## reaction Ir(C2H4)2(Cp)* → Ir(C2H4)(Cp)* + C2H4* on Ir(211) precovered with 1.6 (Cp) per nm², A = 1.82 nm²
RPBE//rev-vdW-DF2 results
remark: the clean surface was searched harder than the layer; the clean surface's value is doubtful
TS energy shift, covered minus clean surface, gas-referenced: 3.30 eV

## the gas-phase ligand exchange GeCl4 + SiF4 → GeCl3F + SiClF3
PBE0-D3(BJ)//ωB97X-D3(BJ) results
remark: not checked against measurements
activation enthalpy at 298 K relative to the separated reactants on the singlet surface: 165.0 kJ mol⁻¹

## bare (10-10) surface of wurtzite ZnO, recoil ejection of Zn from the surface, 50° off-normal (outward) kick at a random open azimuth to the Zn with 3 Zn-O bonds to the surface, height 0.34 Å below the highest atom, 10.81 eV, one trajectory, 1.34 nm² cell, 0 K
r²SCAN molecular dynamics results
remark: may be off, as the trajectory didn't conserve energy well
local magnetic moment in the atomic spheres of the Zn at 14.52 fs: 0.00 μ_B
local magnetic moment in the atomic spheres of the Zn at 29.77 fs: 0.00 μ_B
local magnetic moment in the atomic spheres of the Zn at 45.56 fs: 0.34 μ_B
local magnetic moment in the atomic spheres of the Zn at 65.9 fs: 0.32 μ_B
local magnetic moment in the atomic spheres of the Zn at 94.42 fs: 0.20 μ_B
local magnetic moment in the atomic spheres of the Zn at 127.39 fs: 0.09 μ_B

## rocksalt MgO, (Ti$_{\mathrm{Mg}}$ + V$_{\mathrm{Mg}}$) complex, charge -2, spin 1, about C2v symmetry, nucleus: Ti with 6 O at 2.09 to 2.21 Å, part of the defect and with the most spin
HSE06 results
remark: transition-metal guests' couplings missed their lab check; much of the isotropic part may be the PAW potential's error; the orbital term is left out, and may be large
principal value of A(⁴⁷Ti) with the smallest magnitude: 24.2 MHz
intermediate-magnitude principal value of the ⁴⁷Ti hyperfine tensor: 46.9 MHz
principal value of A(⁴⁷Ti) with the largest magnitude: 47.0 MHz
core-polarization contribution to the ⁴⁷Ti isotropic hyperfine coupling: 50.5 MHz

## β-Si$_3$N$_4$(0001) covered with NH$_2$ (6.0 nm⁻²) and NH (6.0 nm⁻²), band of the antisymmetric N-B stretch of BH2 bonded to B and N (2 modes per cell) at the reacting site after the step N-H* + B2H6 → N-B2H5* + H2, simulation cell of 1.5 nm²
PBEsol results
remark: the product may have lower forms
mean bond length ⟨r⟩ of the stretching bonds: 1.544 angstrom

## sinoite (Si$_2$N$_2$O), Cr$_{\mathrm{Si}}$, charge -1, spin 3/2, about C1 symmetry, nucleus: Si with 1 O at 1.64 Å and 3 N at 1.69 to 1.74 Å, 2.99 Å from the atom with the most spin
HSE06 results
remark: the isotropic part lacks core polarization
eigenvalue of A(²⁹Si) closest to zero: -7.90 MHz
intermediate-magnitude principal value of the ²⁹Si hyperfine tensor: -8.09 MHz
²⁹Si A-tensor eigenvalue of greatest magnitude: -10.2 MHz

## Ge–Si bond scission in aqueous GeH(SiH$_3$)(OH)-SiH$_3$, a molecular model of SiGe, by H2O with the aid of H$_3$PO$_4$, explicit solvation by 3 extra waters, 1 molar etchant, direct channel, not via an adduct
ωB97M-V/SMD//B3LYP-D4 results
remark: this method missed its lab check; the change with temperature is unreliable; ωB97M-V's barriers for Ge and SiGe are far above those from measured etch rates
largest free energy barrier at 80 °C measured from the reactants or any preceding minimum: 179.8 kJ mol⁻¹
per-bond log10 TST rate (rate in s⁻¹) for 1 M etchant at T = 80 °C: -13.7
largest free energy barrier at 160 °C measured from the reactants or any preceding minimum: 196.0 kJ mol⁻¹
per-bond log10 TST rate (rate in s⁻¹) for 1 M etchant at T = 160 °C: -10.7

## the reaction NHN* → N2* + H* on Rh(100)
optB88-vdW//rev-vdW-DF2 results
remark: not checked against measurements
ΔE of reaction with adsorbates at infinite separation: -0.32 eV